According to HSE06, a neutral cobalt antisite on the iron site (next to 4 B, 1 Co, 7 Fe and 3 Mn) in MnFe6CoB4 (Cmm2) (36-atom cell) has a DOS within ~0.4 eV of E_F of 0.290 states/eV per atom, a near-E_F spin polarization of -22.25 %, a total spin magnetic moment of the cell of 60.41 Bohr magnetons and a largest local magnetic moment (spin contribution) of 3.251 Bohr magnetons. At the HSE06 level, Ga substituting for Al (next to 8 Al and 6 Mo) in Mo4Al3 (I4/mmm) (1 in 15) shows a DOS within ~0.4 eV of E_F of 0.371 states/eV per atom. At the SCAN+rVV10 level, Ba2Mg6Si3 (P-62m) shows a DOS within ~0.4 eV of E_F of 0.359 states/eV per atom. At the r²SCAN+SOC level, Ta2PdAl3 (P63/mmc) shows a DOS within ~0.4 eV of E_F of 0.369 states/eV per atom. According to PBEsol, substitutional platinum on the cadmium site in CdSe (Fm-3m) (1 in 27) has a DOS within ~0.4 eV of E_F of 0.144 states/eV per atom. At the HISS level, NbMo3As6 (Cm) shows a DOS within ~0.4 eV of E_F of 0.300 states/eV per atom. According to BEEF-vdW, a neutral vacant zirconium site in Zr2CoNi9 (P4/mmm) (48-atom cell) has a DOS within ~0.4 eV of E_F of 0.933 states/eV per atom, a near-E_F spin polarization of -52.38 % and a largest local magnetic moment (spin contribution) of 1.971 Bohr magnetons. At the r2SCAN level, a neutral yttrium self-interstitial in Y8CP3S4 (R-3m) (32-atom cell) shows a DOS within ~0.4 eV of E_F of 0.349 states/eV per atom. At the PBEsol level, substitutional cadmium on the copper site in Pd3Cu (Pm-3m) (1 in 8) shows a DOS within ~0.4 eV of E_F of 0.926 states/eV per atom. At the r²SCAN+rVV10 level, VIrCoAl (F-43m) shows a DOS within ~0.4 eV of E_F of 0.387 states/eV per atom and a largest local magnetic moment (spin contribution) of 1.574 Bohr magnetons. According to PBEsol, a neutral Ge vacancy (site 2 of 3) in Sr2Pt3AuGe4 (P-4m2) (30-atom cell) has a DOS within ~0.4 eV of E_F of 0.453 states/eV per atom. At the PBEsol level, Sc6Co3As2P (C2) shows a DOS within ~0.4 eV of E_F of 0.728 states/eV per atom, a Voigt–Reuss–Hill shear modulus of 58.39 GPa, a Young's modulus (Voigt–Reuss–Hill average) of 149.4 GPa, a Γ-point frequency of the computational cell's topmost phonon branch of 338.3 cm⁻¹, an enthalpy of mixing ΔH_mix from the Amm2 end members Sc2CoAs and Sc2CoP of 2.127 meV atom⁻¹ and a ν (Hill average) of 0.280. According to PBEsol, a neutral Sc vacancy (site 2 of 2) in Sc3SiSe2 (C2/c) (36-atom cell) has a DOS within ~0.4 eV of E_F of 0.287 states/eV per atom. At the PBEsol level, SnGe3 (R3m) shows a DOS within ~0.4 eV of E_F of 0.092 states/eV per atom. According to r2SCAN, substitutional titanium on the chromium site in Ta2CrB2 (P4/mbm) (1 in 6) has a DOS within ~0.4 eV of E_F of 0.288 states/eV per atom. According to HSE06, substitutional yttrium on the americium site in AmSb (R-3m) (1 in 14) has a DOS within ~0.4 eV of E_F of 0.414 states/eV per atom, a near-E_F spin polarization of 18.89 %, a total spin magnetic moment of the cell of 6.419 Bohr magnetons and a largest local magnetic moment (spin contribution) of 6.431 Bohr magnetons. At the optB88-vdW level, substitutional platinum on the aluminum site in cubic TiAl3 (1 in 24) shows a DOS within ~0.4 eV of E_F of 0.484 states/eV per atom. At the HISS level, Fe substituting for Cu in GdAuCu4 (F-43m) (1 in 16) shows a DOS within ~0.4 eV of E_F of 0.337 states/eV per atom, a near-E_F spin polarization of -13.53 %, a total spin magnetic moment of the cell of 32.15 Bohr magnetons and a largest local magnetic moment (spin contribution) of 7.116 Bohr magnetons. At the r2SCAN level, substitutional yttrium on the scandium site (next to 2 Hf and 10 Sc) in Sc7Hf2 (P-31m) (4.76% Y) shows a DOS within ~0.4 eV of E_F of 1.484 states/eV per atom. According to LDA (VWN), a neutral silicon antisite on the molybdenum site (15-fold site) in Mo9NiSi6 (C2) (32-atom cell) has a DOS within ~0.4 eV of E_F of 0.630 states/eV per atom. At the LDA level, Co2Ni3Cu (P4/mmm) shows a DOS within ~0.4 eV of E_F of 1.046 states/eV per atom, a near-E_F spin polarization of -61.63 % and a largest local magnetic moment (spin contribution) of 1.689 Bohr magnetons. At the optB88-vdW level, Fe4Co3Ni (Pmmm) shows a DOS within ~0.4 eV of E_F of 1.047 states/eV per atom, a near-E_F spin polarization of -69.41 % and a largest local magnetic moment (spin contribution) of 2.657 Bohr magnetons. According to r2SCAN, a neutral nickel antisite on the zinc site in Ti2Ni9Zn (P4/mmm) (48-atom cell) has a DOS within ~0.4 eV of E_F of 0.632 states/eV per atom, a near-E_F spin polarization of -42.60 %, a total spin magnetic moment of the cell of 6.676 Bohr magnetons and a largest local magnetic moment (spin contribution) of 0.961 Bohr magnetons. According to PBEsol, Zr4AuGaN2 (P-6m2) has a DOS within ~0.4 eV of E_F of 0.487 states/eV per atom.